Simulation summary

a-Si<sub>3</sub>N<sub>4</sub> slab terminated by NH<sub>2</sub> (4.3 nm⁻²) and NH (4.3 nm⁻²), reaction [C8H18O3P]* + Ru(tmm)(CO)3 → [C8H18O3P]Ru(tmm)(CO)2* + CO (Ru(tmm)(CO)3 = tricarbonyl(trimethylenemethane)ruthenium) at a full inhibitor layer of octylphosphonic acid (bound by OctPO3H2 + NH2* → PC8H18O3* + NH3; 4.3 per nm²), less one molecule per cell,, 1.16 nm² cell by r2SCAN+rVV10 (remark: not checked against measurements; a lower path may exist; a structure isn't fully relaxed; energies may be too low, as the slab itself rearranged; from a constrained structure, not a true saddle; its edge-sharing tetrahedra may be unusually reactive; one patch of a glass that a learned potential made; the reference layer relaxed to a lower form; the slab has a lower form) -> ΔE<sub>TS</sub> (vs. separated reactants) 4.46 eV, activation energy E<sub>a</sub> referenced to the adsorbed state 5.16 eV
a-HfO<sub>2</sub> slab with 6.7 surface OH per nm², reaction C6H15Si* + H2O → C6H16OSi + H* at a full inhibitor layer of butyl(dimethylamino)dimethylsilane (bound by SiMe2(nBu)(NMe2) + H* → SiC6H15* + C2H7N; 2.5 per nm²), 1.19 nm² cell, gas at 10 Pa by transition-state theory on HSE06-D3(BJ)//r2SCAN+rVV10 (remark: r2SCAN+rVV10 missed its lab check on layers' densities and losses; one patch of a glass that a learned potential made; the saddle may be that of another motion; with estimated vibrations) -> base-10 logarithm of the unimolecular rate constant from the adsorbed state in s⁻¹ at 250 °C 1.4
W(110) + (2×1)-O(3-fold hollow) at θ = 1/2, reaction [C2H6N]* + Ru(EtCp)2 → EtCp* + [C2H6N]Ru(EtCp) (Ru(EtCp)2 = bis(ethylcyclopentadienyl)ruthenium) at a full inhibitor layer of (dimethylamino)trimethylsilane (bound by SiMe3(NMe2) → SiC3H9* + C2H6N*; 1.2 per nm²), 1.70 nm² cell by r2SCAN+rVV10 (remark: not checked against measurements; an inhibitor lifts off the surface, over an unknown barrier; from a constrained structure, not a true saddle) -> ΔE<sub>TS</sub> (vs. separated reactants) 2.94 eV, activation energy E<sub>a</sub> referenced to the adsorbed state 4.03 eV
bare Mo(110), (cyclopentadienyl)indium adsorbed on a full inhibitor layer of butanethiol (bound by BuSH → C4H9S* + ½ H2; 5.9 per nm²), less one molecule per cell,, 1.54 nm² cell by r2SCAN+rVV10 (remark: not checked against measurements) -> molecular adsorption energy (negative if bound) -0.32 eV
amorphous MoO3 with 4.1 OH per nm² (a model of molybdenum's native oxide), carrying the product of Ru(PhEt)(Et-chd) → Ru(PhEt)* + Et-chd, reaction Ru(PhEt)* + H2 → RuH(PhEt·H)*, 1.46 nm² cell, gas at 10 Pa by transition-state theory on rev-vdW-DF2//r2SCAN+rVV10 (remark: not checked against measurements; a lower path may exist; a structure isn't fully relaxed; an approximate top, which may be no true saddle; includes a rearrangement of the surface; its electronic state is in doubt; one patch of a glass that a learned potential made; the precursor's own reaction is doubtful; the product can fall back, so it assumes a further step that takes 1 s; with estimated vibrations) -> log10(r<sub>net</sub> / s⁻¹) per site at 150 °C, competing reactions neglected -12.6, log10(r<sub>net</sub> / s⁻¹) per site at 250 °C, competing reactions neglected -12.2, log10(r<sub>net</sub> / s⁻¹) per site at 350 °C, competing reactions neglected -12.0, log10(r<sub>net</sub> / s⁻¹) per site at 450 °C, competing reactions neglected -11.8
amorphous InGaZnO4 with 6.9 OH per nm², RuO4 adsorbed, 1.16 nm² cell by r2SCAN+rVV10 (remark: one patch of a glass that a learned potential made; the slab has a lower form) -> shortest distance from the molecule's Ru to the surface's O 2.38 Å, shortest distance from the molecule's O to the surface's H 1.82 Å, adsorbate net charge from Bader analysis -0.14 e
amorphous Ta<sub>2</sub>O<sub>5</sub> surface of 4.7 OH/nm² carrying the O-MoOCl<sub>3</sub>* product of the MoOCl<sub>4</sub> step O-H* + MoOCl<sub>4</sub> → O-MoOCl<sub>3</sub>* + HCl, reaction MoOCl3* + H2 → MoHCl3(OH)*, 1.27 nm² cell, gas at 10 Pa by transition-state theory on HSE06-D3(BJ)//r2SCAN+rVV10 (remark: not checked against measurements; one patch of a glass that a learned potential made; the precursor's own reaction is doubtful; the slab has a lower form; with estimated vibrations) -> base-10 logarithm of the unimolecular rate constant from the adsorbed state in s⁻¹ at 250 °C -9.1
bare Pt(111), reaction Ru(acac)3 → Ru(acac)2* + acac* (Ru(acac)3 = tris(acetylacetonato)ruthenium), 1.67 nm² cell, gas at 10 Pa by transition-state theory on rev-vdW-DF2//r2SCAN+rVV10 (remark: this method missed its lab check on sticking probabilities; a higher saddle may lie on the way; a structure isn't fully relaxed; its electronic state is in doubt; the saddle may be that of another motion) -> log10 k<sub>r</sub> (reverse reaction, k<sub>r</sub> in s⁻¹) at 250 °C 5.3
bare Ir(111), tetrakis(dimethylamido)hafnium adsorbed on a full inhibitor layer of (dimethylamino)trimethylsilane (bound by SiMe3(NMe2) → SiC5H14N* + ½ H2; 1.9 per nm²), less one molecule per cell,, 1.59 nm² cell by rev-vdW-DF2//r2SCAN+rVV10 (remark: not checked against measurements) -> molecular adsorption energy (negative if bound) -2.35 eV
bare TiN(100) surface, trihydrido(trimethylamine)aluminium adsorbed on a full inhibitor layer of aniline (bound by aniline → C6H6N* + ½ H2; 4.5 per nm²), 1.78 nm² cell, gas at 10 Pa by transition-state theory on optB88-vdW//r2SCAN+rVV10 (remark: not checked against measurements; its electronic state is in doubt; with estimated vibrations) -> log10 of the equilibrium fractional coverage by the intact molecule at 250 °C, ignoring reactions -8.8
bare Cu(100), inhibitor layer of butanethiol (bound by BuSH → C4H9S* + ½ H2), 1.01 nm² cell by r2SCAN+rVV10 (remark: this method missed its lab check on layers' densities and losses) -> θ<sub>sat</sub>, until sites run out or further molecules gain over 1.3 eV less than the first 5.9 molecules per nm²
amorphous TiO<sub>2</sub> at an OH density of 4.1 per nm² on which Ru(dmpd)2 has reacted with a surface O-H* to give O-Ru(dmpd)* and Hdmpd, reaction Ru(dmpd)* + H2 → RuH* + Hdmpd, 1.46 nm² cell by r2SCAN+rVV10 (remark: not checked against measurements; one patch of a glass that a learned potential made; the precursor's own reaction is doubtful) -> activation energy E<sub>a</sub> referenced to the adsorbed state 0.33 eV, ΔE<sub>TS</sub> (vs. separated reactants) -0.14 eV, ΔE, separated reactants → adsorbed products -0.42 eV, reaction energy from the separated reactants to the separated products 3.14 eV, byproduct desorption energy, E<sub>des</sub> 3.56 eV
hydrogen-passivated Si<sub>0.5</sub>Ge<sub>0.5</sub>(100)-(2×1) surface with a single H on every dimer atom, MoO2Cl2 adsorbed, 1.22 nm² cell by r2SCAN+rVV10 (remark: one random arrangement of the alloy) -> adsorption-induced change in cell dipole moment, positive with the positive end outward -0.07 e Å, shift in the adsorption energy due to zero-point vibrations 0.01 eV, harmonic adsorption entropy at 250 °C and 1 bar -164 J/(mol K)
bare Cu(111) versus methylated amorphous SiO2 (a model of SiOCH), with 2.8 Si-CH3 and 1.4 OH per nm², initial uptake of (cyclopentadienyl)trimethoxohafnium with no inhibitor, precursor at 10 Pa by transition-state theory on r2SCAN+rVV10 (no better than guessing on published processes) (remark: this method missed its lab check on sticking probabilities; first steps on ideal surfaces, not a film's selectivity; one patch of a glass that a learned potential made; the slab may have a lower form; this approach missed its lab check on selectivity) -> log10 of the uptake rate ratio of Cu(111) to SiOCH at 150 °C -1.1
bare a-Al<sub>2</sub>O<sub>3</sub>, reaction Ru(tmm)(CO)3 → Ru(tmm)(CO)2* + CO (Ru(tmm)(CO)3 = tricarbonyl(trimethylenemethane)ruthenium), 1.11 nm² cell, gas at 10 Pa by transition-state theory on HSE06-D3(BJ)//r2SCAN+rVV10 (remark: r2SCAN+rVV10 missed its lab check on sticking probabilities; one patch of a glass that a learned potential made) -> log10 k<sub>r</sub> (reverse reaction, k<sub>r</sub> in s⁻¹) at 250 °C 12.7, log10 of the reactive uptake coefficient at 250 °C -3.1
methylated a-SiO<sub>2</sub> (SiOCH model, 2.8 Si-CH<sub>3</sub>/nm², 1.4 OH/nm²) after the reaction O-H* + WCl<sub>5</sub> → O-WCl<sub>4</sub>* + HCl, H2 adsorbed, 1.45 nm² cell, gas at 10 Pa by transition-state theory on r2SCAN+rVV10 (remark: not checked against measurements; one patch of a glass that a learned potential made; the reference surface relaxed to a lower form; the slab may have a lower form) -> log10 of the equilibrium fractional coverage by the intact molecule at 250 °C, ignoring reactions -6.9
Si(100)-(2×1), with one OH and one H on each dimer, and every OH on the same side of the row, reaction O-H* + HfCl4 → O-HfCl3* + HCl at a full inhibitor layer of (dimethylamino)trimethylsilane (bound by SiMe3(NMe2) + H* → SiC3H9* + C2H7N; 3.4 per nm²), less one molecule per cell,, 1.18 nm² cell, gas at 10 Pa by transition-state theory on HSE06-D3(BJ)//r2SCAN+rVV10 (remark: not checked against measurements; from a constrained structure, not a true saddle; with estimated vibrations) -> k<sub>B</sub> T² d ln k/dT for the reaction from the adsorbed state at 250 °C 1.06 eV, base-10 logarithm of the unimolecular rate constant from the adsorbed state in s⁻¹ at 250 °C 2.9, log10 of the reactive uptake coefficient at 250 °C -4.4
Ru(0001) (clean surface), reaction Ru(EtCp)2 → C14H17Ru* + H* (by C-H scission; Ru(EtCp)2 = bis(ethylcyclopentadienyl)ruthenium) at a full inhibitor layer of hexanethiol (bound by HexSH → C6H13S* + ½ H2; 5.7 per nm²), less one molecule per cell,, 1.57 nm² cell, gas at 10 Pa by transition-state theory on optB88-vdW//r2SCAN+rVV10 (remark: not checked against measurements; with estimated vibrations) -> base-10 logarithm of the unimolecular rate constant from the adsorbed state in s⁻¹ at 250 °C -2.5
bare cubic TaN(100), distorted, reaction SiMe3(NMe2) → C5H14NSi* + H* (by C-H scission, on the surface's metal atoms; SiMe3(NMe2) = (dimethylamino)trimethylsilane), 1.54 nm² cell, gas at 10 Pa by transition-state theory on r2SCAN+rVV10 (remark: this method missed its lab check on sticking probabilities; a structure isn't fully relaxed; the ideal slab's distortion is peculiar to this cell) -> log10(r<sub>net</sub> / s⁻¹) per site at 150 °C, competing reactions neglected 4.3, log10(r<sub>net</sub> / s⁻¹) per site at 250 °C, competing reactions neglected 3.9, log10(r<sub>net</sub> / s⁻¹) per site at 350 °C, competing reactions neglected 2.9, log10(r<sub>net</sub> / s⁻¹) per site at 450 °C, competing reactions neglected 2.1
wurtzite-type CoO(0001) surface with a bridging OH coverage of 5.7 nm⁻² (model of the native oxide of Co), reaction [C4H9O3P]* + Ru(tmm)(CO)3 → [C4H9O3P]Ru(tmm)(CO)2* + CO (Ru(tmm)(CO)3 = tricarbonyl(trimethylenemethane)ruthenium) at a full inhibitor layer of butylphosphonic acid (bound by BuPO3H2 → PC4H10O3* + H*; 2.8 per nm²), less one molecule per cell,, 1.40 nm² cell, gas at 10 Pa by transition-state theory on rev-vdW-DF2//r2SCAN+rVV10 (remark: not checked against measurements; an unconfirmed saddle; this method nearly closes the oxide's gap; with estimated vibrations) -> log10(r<sub>net</sub> / s⁻¹) per site at 150 °C, competing reactions neglected -14.0, log10(r<sub>net</sub> / s⁻¹) per site at 250 °C, competing reactions neglected -11.4, log10(r<sub>net</sub> / s⁻¹) per site at 350 °C, competing reactions neglected -9.6
hydroxylated hexagonal La2O3(0001), with 10.0 OH per nm², reaction Ru(dmbd)(CO)3 → RuC9H10O3* (in which the surface's O-H bond parts; Ru(dmbd)(CO)3 = tricarbonyl(2,3-dimethylbutadiene)ruthenium), 1.20 nm² cell, gas at 10 Pa by transition-state theory on r2SCAN+rVV10 (remark: this method missed its lab check on sticking probabilities; the slab has a lower form; the surface has many forms, and lower ones may exist) -> k<sub>B</sub> T² d ln k/dT for the reaction from the adsorbed state at 250 °C 0.54 eV, log10 A (s⁻¹), reaction from the adsorbed state, 250 °C 11.5, base-10 logarithm of the unimolecular rate constant from the adsorbed state in s⁻¹ at 250 °C 6.4, log10 k<sub>r</sub> (reverse reaction, k<sub>r</sub> in s⁻¹) at 250 °C 4.1, log10(r<sub>fwd</sub> / s⁻¹) per site at 250 °C, reverse reaction neglected -0.4
Co(0001) (clean surface), reaction HfCl4 → HfCl3* + Cl* at a full inhibitor layer of 3-hexyne (bound by hexyne → C6H9* + ½ H2; 3.4 per nm²), less one molecule per cell,, 1.47 nm² cell, gas at 10 Pa by transition-state theory on optB88-vdW//r2SCAN+rVV10 (remark: not checked against measurements; from a constrained structure, not a true saddle; the top may be a constrained point on the way into the layer; with estimated vibrations) -> k<sub>B</sub> T² d ln k/dT for the reaction from the adsorbed state at 250 °C 0.18 eV, base-10 logarithm of the unimolecular rate constant from the adsorbed state in s⁻¹ at 250 °C 10.7, log10 k<sub>r</sub> (reverse reaction, k<sub>r</sub> in s⁻¹) at 250 °C 11.1